{"compound": "amorphous Al2O3 with 7.2 OH per nm²", "system": "reaction Ru(tmm)(CO)3 → Ru(tmm)(CO)2* + CO (Ru(tmm)(CO)3 = tricarbonyl(trimethylenemethane)ruthenium) at a full inhibitor layer of butylphosphonic acid (bound by BuPO3H2 + OH* → PC4H10O3* + H2O; 5.4 per nm²), less one molecule per cell,, 1.11 nm² cell, gas at 10 Pa", "method": "transition-state theory on HSE06-D3(BJ)//r2SCAN+rVV10", "remark": "not checked against measurements; a structure isn't fully relaxed; from a constrained structure, not a true saddle; one patch of a glass that a learned potential made; other bonds change too; the final products' energy is unknown; the reference layer relaxed to a lower form; the slab has a lower form; with estimated vibrations", "log10(r_net / s⁻¹) per site at 150 °C, competing reactions neglected": -72.0, "log10(r_net / s⁻¹) per site at 250 °C, competing reactions neglected": -58.3, "log10(r_net / s⁻¹) per site at 350 °C, competing reactions neglected": -49.0}
{"compound": "clean W(110)", "system": "reaction OctPO3H2 → C8H18O3P* + H* (by O-H scission; OctPO3H2 = octylphosphonic acid), 1.48 nm² cell, gas at 10 Pa", "method": "transition-state theory on rev-vdW-DF2//r2SCAN+rVV10", "remark": "this method missed its lab check on sticking probabilities; crowded by its periodic images", "log10(r_net / s⁻¹) per site at 150 °C, competing reactions neglected": 4.3, "log10(r_net / s⁻¹) per site at 250 °C, competing reactions neglected": 4.2, "log10(r_net / s⁻¹) per site at 350 °C, competing reactions neglected": 4.2, "log10(r_net / s⁻¹) per site at 450 °C, competing reactions neglected": 4.1}
{"compound": "amorphous SiO2 with 4.1 OH/nm²", "system": "reaction O-[C6H15Si]* + HfCl4 → O-HfCl3* + [C6H15Si]Cl at a full inhibitor layer of butyl(dimethylamino)dimethylsilane (bound by SiMe2(nBu)(NMe2) + H* → SiC6H15* + C2H7N; 2.1 per nm²), less one molecule per cell,, 1.45 nm² cell, gas at 10 Pa", "method": "transition-state theory on rev-vdW-DF2//r2SCAN+rVV10", "remark": "not checked against measurements; one patch of a glass that a learned potential made; the slab has a lower form; with estimated vibrations", "log10(r_net / s⁻¹) per site at 150 °C, competing reactions neglected": -9.8, "log10(r_net / s⁻¹) per site at 250 °C, competing reactions neglected": -8.1, "log10(r_net / s⁻¹) per site at 350 °C, competing reactions neglected": -6.9}
{"compound": "bare Ru(0001)", "system": "reaction AlMe2(OiPr) → AlMe(OiPr)* + Me* (AlMe2(OiPr) = isopropoxodimethylaluminium) at a full inhibitor layer of butanethiol (bound by BuSH → C4H9S* + ½ H2; 5.7 per nm²), less one molecule per cell,, 1.57 nm² cell, gas at 10 Pa", "method": "transition-state theory on r2SCAN+rVV10", "remark": "not checked against measurements; from a constrained structure, not a true saddle; the product can fall back, so it assumes a further step that takes 1 s; the top may be a constrained point on the way into the layer; with estimated vibrations", "log10(r_net / s⁻¹) per site at 150 °C, competing reactions neglected": 1.1, "log10(r_net / s⁻¹) per site at 250 °C, competing reactions neglected": -1.7, "log10(r_net / s⁻¹) per site at 350 °C, competing reactions neglected": -3.9}
{"compound": "amorphous HfO2 with 6.7 OH per nm²", "system": "reaction HfCl4 → HfCl3* + Cl* at a full inhibitor layer of trimethoxy(phenyl)silane (bound by SiPh(OMe)3 + H* → SiC8H11O2* + CH4O; 2.5 per nm²), 1.19 nm² cell, gas at 10 Pa", "method": "transition-state theory on r2SCAN+rVV10", "remark": "not checked against measurements; an unconfirmed saddle; one patch of a glass that a learned potential made; the product can fall back, so it assumes a further step that takes 1 s; with estimated vibrations", "log10(r_net / s⁻¹) per site at 150 °C, competing reactions neglected": -20.4, "log10(r_net / s⁻¹) per site at 250 °C, competing reactions neglected": -19.1, "log10(r_net / s⁻¹) per site at 350 °C, competing reactions neglected": -18.2}
{"compound": "β-Si3N4(0001) with 6.0 OH and 6.0 NH per nm², carrying the product of O-H* + Ru(tmm)(CO)3 → O-Ru(CO)3(tmm·H)*", "system": "reaction Ru(CO)3(tmm·H)* + H2 → RuH(CO)3* + tmm·H2, 1.50 nm² cell, gas at 10 Pa", "method": "transition-state theory on optB88-vdW//r2SCAN+rVV10", "remark": "not checked against measurements; the slab has a lower form; with estimated vibrations", "log10(r_net / s⁻¹) per site at 150 °C, competing reactions neglected": -11.3, "log10(r_net / s⁻¹) per site at 250 °C, competing reactions neglected": -8.6, "log10(r_net / s⁻¹) per site at 350 °C, competing reactions neglected": -6.8, "log10(r_net / s⁻¹) per site at 450 °C, competing reactions neglected": -5.4}
{"compound": "amorphous Ta2O5 with 4.7 OH per nm²", "system": "reaction O-[C5H13O2Si]* + HfCl4 → O-HfCl3* + [C5H13O2Si]Cl at a full inhibitor layer of trimethoxy(propyl)silane (bound by Si(nPr)(OMe)3 + H* → SiC5H13O2* + CH4O; 1.6 per nm²), less one molecule per cell,, 1.27 nm² cell, gas at 10 Pa", "method": "transition-state theory on optB88-vdW//r2SCAN+rVV10", "remark": "not checked against measurements; one patch of a glass that a learned potential made; the slab has a lower form; with estimated vibrations", "log10(r_net / s⁻¹) per site at 150 °C, competing reactions neglected": -17.0, "log10(r_net / s⁻¹) per site at 250 °C, competing reactions neglected": -11.2, "log10(r_net / s⁻¹) per site at 350 °C, competing reactions neglected": -8.0}
{"compound": "clean Mo(110)", "system": "reaction [C4H9S]* + Hf(NMe2)4 → NMe2* + [C4H9S]Hf(NMe2)3 (Hf(NMe2)4 = tetrakis(dimethylamido)hafnium) at a full inhibitor layer of butanethiol (bound by BuSH → C4H9S* + ½ H2; 5.9 per nm²), less one molecule per cell,, 1.54 nm² cell, gas at 10 Pa", "method": "transition-state theory on rev-vdW-DF2//r2SCAN+rVV10", "remark": "not checked against measurements; from a constrained structure, not a true saddle; the final products' energy is unknown; with estimated vibrations", "log10(r_net / s⁻¹) per site at 150 °C, competing reactions neglected": -66.1, "log10(r_net / s⁻¹) per site at 250 °C, competing reactions neglected": -54.6, "log10(r_net / s⁻¹) per site at 350 °C, competing reactions neglected": -46.8}
{"compound": "clean Cu(111)", "system": "reaction HfCp(NMe2)3 → C11H22HfN3* + H* (by C-H scission; HfCp(NMe2)3 = (cyclopentadienyl)tris(dimethylamido)hafnium) at a full inhibitor layer of iodoethane (bound by EtI → C2H5* + I*; 2.7 per nm²), less one molecule per cell,, 1.48 nm² cell, gas at 10 Pa", "method": "transition-state theory on rev-vdW-DF2//r2SCAN+rVV10", "remark": "not checked against measurements; a product has no bond to the surface, and might desorb; assumes that the H is carried off; with estimated vibrations", "log10(r_net / s⁻¹) per site at 150 °C, competing reactions neglected": 1.2, "log10(r_net / s⁻¹) per site at 250 °C, competing reactions neglected": 0.5, "log10(r_net / s⁻¹) per site at 350 °C, competing reactions neglected": 0.0}
{"compound": "bare TiN(100) slab", "system": "reaction tBuCOOH → O2CtBu* + H* (by O-H scission, with the H going to the surface's N; tBuCOOH = pivalic acid), 1.16 nm² cell, gas at 10 Pa", "method": "transition-state theory on optB88-vdW//r2SCAN+rVV10", "remark": "r2SCAN+rVV10 missed its lab check on sticking probabilities; no saddle was found; the product can fall back, so it assumes a further step that takes 1 s", "log10(r_net / s⁻¹) per site at 150 °C, competing reactions neglected": 4.4, "log10(r_net / s⁻¹) per site at 250 °C, competing reactions neglected": 3.6, "log10(r_net / s⁻¹) per site at 350 °C, competing reactions neglected": 0.9, "log10(r_net / s⁻¹) per site at 450 °C, competing reactions neglected": -1.1}
{"compound": "clean TiSi2(001) with the C54 structure", "system": "reaction HfCl4 → HfCl3* + Cl* at a full inhibitor layer of ethanol (bound by EtOH → C2H5O* + H*; 5.1 per nm²), 1.57 nm² cell, gas at 10 Pa", "method": "transition-state theory on optB88-vdW//r2SCAN+rVV10", "remark": "not checked against measurements; from a constrained structure, not a true saddle; other bonds change too; the inhibitors move aside, over an unknown barrier; the product can fall back, so it assumes a further step that takes 1 s; the slab has a lower form; the top may be a constrained point on the way into the layer; with estimated vibrations", "log10(r_net / s⁻¹) per site at 150 °C, competing reactions neglected": -17.8, "log10(r_net / s⁻¹) per site at 250 °C, competing reactions neglected": -17.1, "log10(r_net / s⁻¹) per site at 350 °C, competing reactions neglected": -16.5}